CuTiO3 (P-1) was studied in r²SCAN, where its rms atomic displacement of copper per Cartesian direction at 298 K equals 0.078 Å, its rms atomic displacement of titanium per Cartesian direction at 298 K equals 0.069 Å and its rms atomic displacement of oxygen per Cartesian direction at 298 K equals 0.079 Å. Within r²SCAN, Cr (Pm-3n) is found to have an rms atomic displacement of chromium per Cartesian direction at 298 K of 0.057 Å. Within r2SCAN+rVV10, C2H8ONI (P-1) is found to have an rms atomic displacement of carbon per Cartesian direction at 298 K of 0.183 Å, an rms atomic displacement of hydrogen per Cartesian direction at 298 K of 0.242 Å, an rms atomic displacement of oxygen per Cartesian direction at 298 K of 0.194 Å, an rms atomic displacement of nitrogen per Cartesian direction at 298 K of 0.182 Å and an rms atomic displacement of iodine per Cartesian direction at 298 K of 0.179 Å. Cs2SnI6 (Fm-3m) was studied in r2SCAN+rVV10, where its rms atomic displacement of cesium per Cartesian direction at 298 K equals 0.196 Å, its rms atomic displacement of tin per Cartesian direction at 298 K equals 0.138 Å and its rms atomic displacement of iodine per Cartesian direction at 298 K equals 0.189 Å. Within r2SCAN+rVV10, Ag2MgSnTe4 (I-42m) is found to have an rms atomic displacement of silver per Cartesian direction at 298 K of 0.200 Å, an rms atomic displacement of magnesium per Cartesian direction at 298 K of 0.157 Å, an rms atomic displacement of tin per Cartesian direction at 298 K of 0.130 Å and an rms atomic displacement of tellurium per Cartesian direction at 298 K of 0.149 Å. Within r2SCAN+rVV10, HfGeTe4 (Cmc2_1) is found to have an rms atomic displacement of hafnium per Cartesian direction at 298 K of 0.090 Å, an rms atomic displacement of germanium per Cartesian direction at 298 K of 0.102 Å and an rms atomic displacement of tellurium per Cartesian direction at 298 K of 0.105 Å. Within r2SCAN+rVV10, Rb2PtS2 (Immm) is found to have an rms atomic displacement of rubidium per Cartesian direction at 298 K of 0.129 Å, an rms atomic displacement of platinum per Cartesian direction at 298 K of 0.090 Å and an rms atomic displacement of sulfur per Cartesian direction at 298 K of 0.106 Å. Within r²SCAN, four-layer hexagonal BaRuO3 is found to have an rms atomic displacement of barium per Cartesian direction at 298 K of 0.093 Å, an rms atomic displacement of ruthenium per Cartesian direction at 298 K of 0.060 Å and an rms atomic displacement of oxygen per Cartesian direction at 298 K of 0.088 Å.